First-principles data

Formula & Symmetry & Case & Method & Remark & Result \\
\hline
PrAuIn & P-62m & (11-21) surface, ending in half a plane of AuIn over 2 Au & r2SCAN & - & work function Φ 3.67 eV \\
ordered Ga$_{0.75}$Al$_{0.25}$P & #121 & interstitial aluminum (Al$_\text{i}$) diffusion, ion charge: 3, path: the easiest & HSE06 on a learned potential's paths & - & E$_{mig}$ 1.25 eV \\
DyNi2Ga3 & P6/mmm & dilute Sn solute & r2SCAN & it replaces Ga & dissolution energy at saturation 0.36 eV; ΔV 8.3 Å³ per solute atom \\
Sc$_{5}$Sn$_{3}$Si & #193 & (0001) slab, Sc$_{2}$Si-terminated, with Sc$_{3}$Sn$_{3}$ beneath & r2SCAN & - & work function Φ 2.85 eV \\
PdAl$_{2}$ & #225 & neutral vacancy on the aluminum sublattice (V$_\text{Al}$), in the aluminum-rich limit & r2SCAN & - & ΔE$_{f}$ 2.04 eV \\
Mg3HgTe4 & P-43m & (100) surface, ending in half a plane of Mg over 2 Te, from the bulk band edges & HSE06 & - & ionisation energy 6.73 eV \\
A15 Nb$_{3}$Ge & - & isolated Ti solute atom & r2SCAN & it replaces Ge & dissolution energy at saturation -0.47 eV; ΔV 2.5 Å³ per solute atom \\
Sr2CuGaO3S & P4/nmm & Ga vacancy, in the growth that favours it most & r²SCAN with HSE06 band edges & further charges may be stable & energy of formation for net charge -3 with the electron chemical potential at the VBM 4.89 eV \\
LaSnO & #129 & - & r2SCAN & - & density of states at the Fermi level with spin-orbit coupling 0.22 per eV per atom \\
MgCr$_{2}$O$_{4}$ & #63 & (001) slab, MgO-terminated, with O beneath, from the bulk band edges & HSE06 & - & electron affinity (EA) 2.62 eV \\
ordered Mg$_{0.25}$Cd$_{0.75}$O & #215 & - & r²SCAN with HSE06 band edges & - & p-type Fermi-level pinning energy relative to the valence band maximum 0.46 eV; n-type doping limit below the CBM -2.43 eV \\
monoclinic HfO$_{2}$ & - & hydrogen–lanthanum complex (H$_\text{i}$–La$_\text{Hf}$) & PBE0 & - & binding energy of the complex (isolated defects minus complex) for La$_\text{Hf}^{0}$ + H$_\text{i}^{+}$ → (La$_\text{Hf}$-H$_\text{i}$)$^{+}$ 0.20 eV; binding energy of the complex (isolated defects minus complex) for La$_\text{Hf}^{-}$ + H$_\text{i}^{+}$ → (La$_\text{Hf}$-H$_\text{i}$)$^{0}$ 0.43 eV; binding energy of the complex (isolated defects minus complex) for La$_\text{Hf}^{-}$ + H$_\text{i}^{-}$ → (La$_\text{Hf}$-H$_\text{i}$)$^{2-}$ 0.18 eV \\
HfNiIrAl & #216 & (110) slab, HfNiIrAl-terminated, with HfNiIrAl beneath & r2SCAN & - & work function Φ 4.28 eV \\
BaTaF₇ & Pa3̄, #205 & Y_Ba, crystallographic site 4b, atomic coordinates (0.5, 0.5, 0.5) & r²SCAN with HSE06 band edges & further charges may be stable & zero-phonon energy for hole capture at a centre of charge 0 6.26 eV; structural relaxation energy after a defect of charge 0 captures a hole 1.25 eV; mean phonon energy ħω for hole capture at q = 0 63 meV; Huang–Rhys factor S (lower bound, hole capture, q = 0) 19.9; crossing-point barrier for nonradiative multiphonon hole capture by the center in charge state 0 5.00 eV; emission maximum assuming radiative hole capture by a center of charge 0 5.01 eV \\
ilmenite-type ZnSiO$_{3}$ & #148 & interstitial zinc (Zn$_\text{i}$) diffusion, ion charge: 2, path: the easiest that leads in all three directions & r²SCAN on a learned potential's paths & The barrier in all three directions came out 0.06 eV below that of the easiest path, which can't be so. The two calculations each had a search of their own, and differ in their size corrections or in the hops that they took to DFT, so both are that unsure & migration barrier E$_{m}$ for 3D percolation 1.79 eV \\
monoclinic SiAs & - & vacancy on the silicon sublattice (V$_\text{Si}$), 4i site at (0.37, 0, 0.59) & r²SCAN+rVV10 with HSE06 band edges & further charges may be stable & trap level E$_{t}$ − E$_{v}$ (0/−) 0.61 eV; trap depth E$_{c}$ − E$_{t}$ (0/−) 0.91 eV; trap level E$_{t}$ − E$_{v}$ (−/2−) 0.79 eV; trap depth E$_{c}$ − E$_{t}$ (−/2−) 0.73 eV \\
La$_{15}$GdO$_{24}$ & #5 & (110) slab, La$_{3}$O$_{4}$-terminated, with LaO$_{2}$ beneath, from the bulk band edges & HSE06 & - & ionisation energy 5.08 eV \\
full-Heusler Co$_{2}$FeSi & - & (111) slab, terminated by a half layer of Fe, with Co beneath & r2SCAN & - & half the trace of the surface stress tensor (tensile positive) 3.3 N/m \\
La3CuSiS7 & P63 & (11-20) surface, ending in La over LaS & r2SCAN & - & surface energy σ 0.90 J/m^2 \\
BiAl₂Se₄ & No. 126 & As substituting for Se & r²SCAN+rVV10 with HSE06 band edges & further charges may be stable & trap level E$_{t}$ − E$_{v}$ (0/−) 0.94 eV; trap depth E$_{c}$ − E$_{t}$ (0/−) 2.08 eV \\
SbAs$_{3}$Se$_{6}$ & #11 & excess electron self-trapped as a small polaron & r²SCAN+rVV10 & no self-trapped carrier was found & E$_{trap}$ 0.00 eV \\
Y$_{3}$ZnN & #221 & (210) slab, terminated by YN (out of Y$_{2}$N), with YZn beneath & r2SCAN & - & work function Φ 2.82 eV \\
AgHg$_{2}$AlTe$_{4}$ & #121 & hydrogen in an interstitial position (H$_\text{i}$), growth conditions most conducive to defect formation & r²SCAN+rVV10 with HSE06 band edges & - & energy of formation for net charge +1 with the electron chemical potential at the VBM 0.98 eV; energy of formation for net charge -1 with the electron chemical potential at the VBM 2.56 eV \\
zinc-blende ZnSe & F-43m & Ti on Zn's site & r²SCAN with HSE06 band edges & - & full width at half maximum of the emission band at 300 K for hole capture at charge 0 0.31 eV \\